crystal, symmetry, case, theory, remark, result
NbAgO3, P2_1/c, -, DFT-LDA, the same calculation in r2SCAN+rVV10 missed its lab check, low-frequency dielectric constant (at 0 K) 68.0
"Si(100)-(2×1), with one H on each dimer atom", -, "O atom (in CO2; bonded to C, and to Si of the surface) of reacted CO2 (inserted into a surface Si-Si bond), coverage 0.85 per nm²", PBEsol ΔSCF on r2SCAN+rVV10 geometries, other products may be lower, "O 1s binding energy (referenced to the vacuum level of the adsorbate-free surface, calibrated to one measured line) 536.83 eV"
Zr5Sn3C, P63/mcm, r2SCAN structure, PBEsol + Boltzmann transport with a constant mean free path, the same calculation in r2SCAN missed its lab check; so anisotropic that a polycrystal's value can lie far from the mean, "ordinary Hall coefficient R_0 at 295 K in a weak field parallel to a (negative for electron-like carriers) -1.80 ×10⁻¹⁰ m³/C; ordinary Hall resistivity per unit field ρ_H/B at 295 K for weak B along c (negative for electron-like conduction) -8.44 ×10⁻¹⁰ m³/C; orientation-averaged normal Hall coefficient at 295 K (low field, negative for n-type conduction) -4.02 ×10⁻¹⁰ m³/C"
Σ5 (210) twin boundary in B20 CoSi, -, -, LDA + Landauer transport, "the same calculation in r2SCAN missed its lab check on pure metals' clean boundaries; sensitive to the cell, as the crystal has few channels; its magnetic state is unsure", areal resistance 31.0 fΩ m²; average electron reflection coefficient 70.9 %; Landauer–Büttiker conductance per unit area 0.02286 ×10¹⁵ S/m²
"ZrO2 + 3.12 at.% Sr (cation basis), orthorhombic Pbca, antipolar, with 1.56% of O sites empty to balance the dopant charge", -, "fully relaxed, single Zr31SrO63 SQS", HSE06 on r2SCAN+rVV10 geometries, not checked against measurements, computed band gap (counting any defect levels) 5.36 eV
α-quartz SiO2, P3_221, "C incorporated on the O sublattice (CO), net spin moment: 0 μB for charge +2, 1 μB for charge +1", DD-r2SCAN, one charge is never the lowest (negative U); such values missed their lab check, "vertical photoluminescence energy for electron capture at charge +2 5.19 eV; vertical defect-to-conduction-band transition energy, initial charge +1 8.52 eV; vertical emission energy for radiative capture of a hole by the defect in charge state +1 2.07 eV; vertical photoionisation energy for hole release from charge state +2 5.39 eV"
zinc-blende Ge0.5Si0.5, -, "Hf incorporated on the Si sublattice (HfSi), ordered host, 1×10²⁰ defects per cm³ in charge state 0", r2SCAN + T-matrix and Boltzmann transport, "this method missed its lab check; the real, disordered material conducts heat much less well", average inverse relaxation time for phonon-defect scattering at 0.5 THz 0.11 ns⁻¹; average inverse relaxation time for phonon-defect scattering at 1 THz 2.6 ns⁻¹; average inverse relaxation time for phonon-defect scattering at 1.5 THz 91 ns⁻¹; average inverse relaxation time for phonon-defect scattering at 2 THz 140 ns⁻¹; average inverse relaxation time for phonon-defect scattering at 3 THz 140 ns⁻¹; average inverse relaxation time for phonon-defect scattering at 4 THz 91 ns⁻¹
clean Ru(0001), -, "surface Ru atom (bonded to 9 Ru, and to Ni of the adsorbate; level with the adsorbate-free surface's top heavy atom) beside the adsorbed product of the step Ni(CO)4 → Ni(CO)3* + CO*, 0.99 nm⁻² coverage", r2SCAN on r2SCAN+rVV10 geometries, the product may have lower forms, Bader effective charge of ruthenium in the ground state -0.03 e; q_Bader(Ru) with the core hole (hole charge included) -0.31 e
first transition state of Sn-O bond breaking in the aqueous etching of SnO2 by HF (modeled with the Sn(OH)3-OSn(OH)3 cluster), -, "2 further explicit waters, etchant at 1 mol/L, a path on which the metal first binds the new group; at this point: Sn-F forms and H transfer", B3LYP-D4/C-PCM, -, "Sn–O distance to the leaving group 2.082 angstrom; absolute value of the imaginary frequency 62 cm^-1; Sn···F distance for the bond being formed 2.830 angstrom; ∠(forming bond, bond to LG) 74 °"
Mg on Hf's site in a stack of monoclinic HfO2(010) between TiN(001) electrodes with 3.7 more O per nm², -, "3.2 Å from the electrode's outer plane at interface 1, in the monoclinic HfO2, at a site bonded to 6 O, 9.4×10¹³ per cm²", DFT (PBEsol), one site in one model; not checked against measurements, formation energy at the electrode's Fermi level (against hcp Mg and hcp Hf) 2.18 eV
gaseous MoCl2Br⁺, -, "triplet, cation of: bromodichloromolybdenum", ωB97X-D3(BJ), -, center-to-ligand Mo-Cl separation 2.151 angstrom; d(Mo–Br) 2.303 angstrom; θ(Br–Mo–Cl) 115 °; angle Cl-Mo-Cl 131 °
Zr, P63/mmc, H migration by the interstitial mechanism, r2SCAN meta-GGA, this method missed its lab check on activation energies, 3D migration energy barrier E_m without zero-point correction 0.47 eV; activation barrier for 3D migration including zero-point vibrational energy 0.45 eV
gas-phase dissociative electron attachment e⁻ + i-Si4H10 → Si(SiH3)3⁻ + H, -, -, PBE0-D3(BJ)//ωB97X-D3(BJ), not checked against measurements, thermodynamic energy threshold E_thr at 0 K 1.00 eV
amorphous In-Ga-Zn oxide (In:Ga:Zn = 2:1:2), -, "O atom (bonded to 1 Ga and 2 Zn; 3.26 Å from the defect) at an O vacancy (charge +2; the missing O was bonded to 1 In, 1 Ga and 1 Zn; nearest metals Zn at 2.3 Å, Ga at 2.7 Å, In at 3.0 Å, In at 3.1 Å and Ga at 3.4 Å)", r2SCAN meta-GGA, "not checked against measurements; a learned potential made the glass; without the cell's charged background, about 0.2 eV higher per unit of positive charge; with the core hole its sign may differ", "ΔE_B(O 1s, initial state) with respect to the pristine-film O average 0.53 eV; O 1s BE shift (initial state only, same atom, defective minus pristine) 0.17 eV"
gas-phase dissociative ionization e⁻ + Ni(MeCp)(OH) → Ni(OH) + MeCp⁺ + 2 e⁻, -, -, r2SCAN-D4//ωB97X-D3(BJ), not checked against measurements; a ground state's spin is unsure, thermodynamic energy threshold E_thr at 0 K 11.46 eV
bare MgO(100) surface, -, "O atom (bonded to H and C, and to Mg of the surface) of intact adsorbed HCOOH, 0.71 nm⁻² coverage", r2SCAN on r2SCAN+rVV10 geometries, "at best metastable, as a reacted form is lower", Bader effective charge of oxygen in the ground state -1.19 e; q_Bader(O) with the core hole (hole charge included) -0.80 e; adsorbate Bader electron gain in the core-hole state (overstates charge transfer) 0.22
gaseous Ni(dmap)2, -, dmap: 1-dimethylamino-2-propoxo, PBE0-D3(BJ), a ground state's spin is unsure, distance from the central Ni to the ligand O atom 1.834 angstrom; distance from the central Ni to the ligand N atom 1.952 angstrom; q_IAO of the central Ni 0.96 e; Bader partial charge on the Ni centre 1.00 e
bare wurtzite ZnO(10-10) surface, -, "surface O atom (bonded to 3 Zn, and to Hf of the adsorbate; 0.1 Å below the adsorbate-free surface's top heavy atom) beside the adsorbed product of the step Hf(NMe2)4 → Hf(NMe2)3* + NMe2*, 0.75 nm⁻² coverage", r2SCAN ΔSCF on r2SCAN+rVV10 geometries, "its lab check passed, but had no case like this; the product may have lower forms", "O 1s binding energy (referenced to the vacuum level of the adsorbate-free surface, calibrated to one measured line) 535.36 eV; O 1s BE shift from the substrate signal -0.10 eV; initial-state O 1s chemical shift referenced to the substrate signal -0.19 eV; final-state (screening) contribution to the O 1s binding energy shift from the substrate line 0.09 eV"
N_O in a-InGaZnO4 (cooling rate 270 K/ps), -, site-averaged, HSE06 hybrid DFT, "a learned potential made the glass; not checked against measurements, and a related check on crystals missed; the sites that gave a value needn't be typical", reaction energy ΔE for V_O (charge 0) + ½N2 → filled site (charge -1) with E_F at the conduction band minimum (negative if favourable) 0.17 eV; reaction energy ΔE for V_O (charge +2) + ½N2 → filled site (charge -1) with E_F at the conduction band minimum (negative if favourable) 0.05 eV
α-Al2O3, R-3c, "interstitial Co, in its lowest form at each charge", r2SCAN meta-GGA, not checked against measurements, "charge-state +3 relaxation volume, Fermi level pinned to the valence band edge 13.0 Å3; defect relaxation volume in charge state +3 at E_F = E_CBM 36.8 Å3; dE_f/dε_∥ ((001) biaxial strain, tension positive, charge state +3, E_F = E_VBM) 87 meV/%; strain coefficient of the formation energy for uniaxial stress along [100], tension positive, charge state q = +3, E_F = VBM 31 meV/%"
InP, F-43m, "intrinsic Frank partial, b = 1/3⟨111⟩, line direction ⟨110⟩, stacking fault on (111), lowest-energy core structure found, dislocation dipole array with core separation 18 Å", r2SCAN meta-GGA, "not checked against measurements; a split core, whose energy depends on the cell", "dislocation core energy per unit length (core radius r_c = b), average of the In and P cores 0.613 eV/Å; total energy per unit length of dislocation line, E_core + E_el + E_SF, In/P core average 0.779 eV/Å"
clean Cu(111), -, "reaction Ru(tmm)(CO)3 → Ru(CO)3* + tmm* (Ru(tmm)(CO)3 = tricarbonyl(trimethylenemethane)ruthenium) at a full inhibitor layer of hexanethiol (bound by HexSH → C6H13S* + ½ H2; 6.1 per nm²), 1.48 nm² periodic slab model", r2SCAN+rVV10, "not checked against measurements; from a constrained structure, not a true saddle; the inhibitors move aside, over an unknown barrier", "TS energy relative to separated reactants 7.60 eV; reaction barrier from the adsorbed state 7.92 eV; inhibitor-induced shift in transition-state energy (inhibited minus uninhibited surface, each at its best site) 8.14 eV"
adsorbate-free (111) surface of CoSi2 with Si/Co/Si as its top three atomic layers, -, "surface Si atom (bonded to 3 Co and 3 Si, and to Cl of the adsorbate; 0.1 Å below the adsorbate-free surface's top heavy atom) beside reacted Cl2 (split into 2 × Cl (on Co and Si)), 0.91 nm⁻² coverage", r2SCAN on r2SCAN+rVV10 geometries, other products may be lower, Bader effective charge of silicon in the ground state 0.96 e; q_Bader(Si) with the core hole (hole charge included) -0.01 e
oxygen vacancy (V_O) in amorphous indium gallium zinc oxide with In:Ga:Zn = 10:1:1, -, site-averaged, r2SCAN meta-GGA, "a learned potential made the glass; probably too shallow; leaves out levels buried in the valence band, so may be too shallow; some of its traps are shallow in r2SCAN, and may ionise in a larger cell", "E_KS − E_CBM for the filled defect level, q = 0 -0.39 eV"
substitutional Cl on the Sc sublattice at the Σ3 (112)/[1-10] STGB in L1_2 Al3Sc, -, one solute per 1.64 nm² of boundary area, RPBE, not checked against measurements; the cut leaves faces that lie above the crystal's plain ones, "solute-induced change in the work of separation per solute atom in the Rice-Wang model, lowest-energy site on either fracture surface (negative = embrittling) -2.58 eV"
hexagonal GaN, -, "Pd incorporated on the Ga sublattice (PdGa), net spin moment: 3 μB for charge 0, 2 μB for charge -1", DD-r2SCAN, "such barriers missed their lab check, and real ones can be far lower", "Marcus barrier for conduction-band electron capture by the 0 charge state 0.47 eV; E_b,p (classical, CC diagram, q = -1 before capture) 2.03 eV; Marcus-theory energy barrier to hole capture, initial charge -1 1.61 eV"
SiF4 + BH3 → SiHF3 + BH2F (gas-phase ligand exchange), -, -, ωB97X-D3(BJ), -, reaction entropy change ΔS at 298 K and a pressure of 1 bar 28.5 J/(mol K); ZPE correction to ΔH_rxn 4.6 kJ/mol
reaction TiBr4* + H* → TiBr3* + HBr* on Si/Ti-terminated C54-TiSi2(131) (axes a < b < c), -, -, RPBE//rev-vdW-DF2, this method puts whole depositions too far uphill, reaction energy with each species adsorbed separately 0.77 eV
unsupported 8-cation-layer (101) slab cleaved from ferroelectric o-HfO2 (Pca21), -, "polar axis ∥ c, H2O adsorbed on both sides (2 per side per 36 Å² cell), the positive side losing 1 H⁺ per cell to the negative side", r2SCAN+rVV10, not checked against measurements, bulk-normalized polar displacement at the slab center (component along the bulk polarization) 102 %; absolute in-plane polar displacement of the cations with respect to the anions at mid-film 0.194 angstrom; out-of-plane cation displacement relative to the anions at the slab centre (towards the positive face) 0.221 angstrom
the reaction AlH2(Me-amd)* → AlH(Me-amd)* + H* on Ir(111), -, "Me-amd: N,N'-dimethylacetamidinate", optB88-vdW//rev-vdW-DF2, the same calculation in rev-vdW-DF2 missed its lab check; a bond is so stretched that an adsorbate may be little more than its pieces, reaction barrier measured from the adsorbed reactant 0.12 eV
amorphous In-Ga-Zn oxide (In:Ga:Zn = 1:2:1), -, "Zn atom (bonded to 4 O; to 5 O without the defect; 3.29 Å from the defect) at an O vacancy holding two H (charge 0; as two H on metals; the missing O was bonded to 1 In, 2 Ga and 1 Zn; nearest metals Zn at 1.9 Å, Ga at 2.0 Å, In at 2.2 Å, Ga at 3.0 Å and Ga at 3.2 Å)", r2SCAN meta-GGA, "such values missed their lab check; a learned potential made the glass; includes a lasting rearrangement of the glass; the sign means little, as η is near 1", ⁶⁷Zn NMR quadrupolar coupling parameter C_Q 20.3 MHz; EFG asymmetry parameter η 0.93
β-Si3N4, -, "C incorporated on the Si sublattice (CSi), defect conc. 1E20/cm³, charge 0", r2SCAN + T-matrix and Boltzmann transport, this method missed its lab check; this method makes the pure crystal's conductivity far too high, average inverse relaxation time for phonon-defect scattering at 2 THz 0.14 ns⁻¹; average inverse relaxation time for phonon-defect scattering at 3 THz 1.2 ns⁻¹; average inverse relaxation time for phonon-defect scattering at 4 THz 2.5 ns⁻¹; average inverse relaxation time for phonon-defect scattering at 6 THz 12 ns⁻¹; average inverse relaxation time for phonon-defect scattering at 8 THz 39 ns⁻¹; average inverse relaxation time for phonon-defect scattering at 12 THz 71 ns⁻¹